crystal & symmetry & case & method & result \\
\hline
CNSOF$_5$ & P$\bar{1}$, No. 2 & (021) facet & r2SCAN+rVV10 & surface energy 0.10 J/m² \\
AgCuS (silver copper sulfide) & Cmcm, No. 63 & - & DFT (r2SCAN) & net magnetic moment 0.00 μB per atom \\